TcRu5B12 [P-62m]; DFT (PBEsol); bulk modulus: 320 GPa